First-principles data

Formula & Symmetry & Functional & Result \\
\hline
orthorhombic Br$_5$In$_3$Sn & #19 & r2SCAN+rVV10 & hole effective mass along [001] 1.1 mₑ; hole effective mass along the a axis 1.2 mₑ; hole effective mass along the b axis 1.6 mₑ \\
triclinic C$_{13}$H$_{16}$N$_4$O$_3$ & #2 & r2SCAN+rVV10 & hole eff. mass (14° from a) 17 mₑ; hole eff. mass (10° from ab-plane normal) 28 mₑ \\
monoclinic As$_2$ClO$_{10}$Sm$_5$ & #12 & DFT-r2SCAN & hole effective mass m$_h$* at 8° from [001] 3.6 mₑ; hole effective mass at 8 degrees from the direction perpendicular to the bc plane 5.8 mₑ; hole effective mass along the b axis 8.6 mₑ \\
BaAc2BeS5 & I4/mcm & DFT-r2SCAN & effective mass of holes in the a–b plane 0.83 mₑ; hole effective mass along [001] 0.98 mₑ \\
CsKFe2Br8 & P-1 & r2SCAN+U+rVV10 & effective mass of holes at 29° to the b-axis 2.2 mₑ; hole effective mass at 6 degrees from the direction perpendicular to the bc plane 4.9 mₑ; hole effective mass at 4° from [011] 11 mₑ \\
monoclinic IrPS$_3$Se & #12 & r2SCAN+rVV10 & hole effective mass along the b axis 0.62 mₑ; hole eff. mass (8° from a) 1.5 mₑ; hole eff. mass (8° from ab-plane normal) 4.5 mₑ \\
orthorhombic V$_2$O$_5$ (vanadia) & #55 & DFT-r2SCAN & hole effective mass along the b axis 1.3 mₑ; hole effective mass along [001] 4.2 mₑ; hole effective mass along the a axis 7.2 mₑ \\
rhombohedral Cs$_3$NaNp$_3$S$_8$ & #166 & r2SCAN+rVV10 & effective mass of holes in the a–b plane 3.2 mₑ; hole effective mass along [001] 17 mₑ \\